crystal & space group & functional & one-third of the trace of the high-frequency dielectric tensor & n$_{avg}$ (long-wavelength limit, mean over directions) \\
\hline
AuAsS$_2$ & P$\bar{1}$ & PBEsol & 10.88 & 3.298 \\